Task: estimate the DFT (r2SCAN) result for an O atom (bonded to 1 In and 2 Zn; to 2 In and 2 Zn without the defect; 3.08 Å from the defect) at an O vacancy (charge +2; the missing O was bonded to 3 In and 1 Zn; nearest metals In at 2.4 Å, In at 2.6 Å, Zn at 2.8 Å, In at 3.2 Å and Zn at 3.3 Å) in amorphous InGaZnO4 of low density (5.24 g/cm³) (remark: not checked against measurements; a learned potential made the glass; includes a lasting rearrangement of the glass; without the cell's charged background, about 0.2 eV higher per unit of positive charge; with the core hole its sign may differ).
Answer: initial-state O 1s core-level binding energy shift relative to the O average in the defect-free film -0.74 eV and O 1s binding energy shift in the initial-state approximation, relative to the same atom without the defect -0.54 eV